Simulation summary

AgInBi(001) slab (space group Immm, No. 71), film thickness 11.7 Å; HSE06 hybrid DFT (remark: doubtful: it includes the strain energy of another functional's geometry); specific surface energy: 0.61 J/m²
Ga3AlAs3Sb (space group R3m, No. 160), P substitutional on As (site 2 of 3), substituted fraction x = 1/12; MS1 (remark: doubtful: the cell isn't fully relaxed); substitution energy: 0.01 eV